Simulation summary

rev-vdW-DF2 gives HCO on Cl/Ir(111) at an Cl precoverage of 7.8 atoms/nm² (1.03 nm² of surface per periodic cell) (remark: the layer rearranges into a higher form than its reference, and a lower one may exist; the search may have missed a lower arrangement of the layer) a shortest adsorbate-to-substrate C–Ir bond distance of 2.06 Å, a C–H bond length in the adsorbate of 1.13 Å and a C–O bond length in the adsorbate of 1.20 Å.